DFT results

PBEsol predicts that antipolar orthorhombic (Pbca) ZrO2 with Si on 6.25% of the cation sites (clamped to the polar phase's (001) plane at 0% biaxial strain, in its own lowest orientation, one quasi-random Zr30Si2O64 cell) (remark: not checked against measurements) has an energy difference ΔE w.r.t. the monoclinic (m) film of 53.1 meV per formula unit.
HSE06 on r2SCAN+rVV10 geometries predicts that orthorhombic antipolar Hf$_{0.5}$Zr$_{0.5}$O$_{2}$ (space group No. 61, Pbca) containing silicon on 6.25% of its cation sites (on a (001) polar-phase template at -1% epitaxial strain, in its own energetically favored orientation, one Hf$_{15}$Zr$_{15}$Si$_{2}$O$_{64}$ quasirandom configuration) (remark: not checked against measurements; the monoclinic phase is strongly distorted) has an energy difference ΔE w.r.t. the monoclinic (m) film of 68.5 meV per formula unit.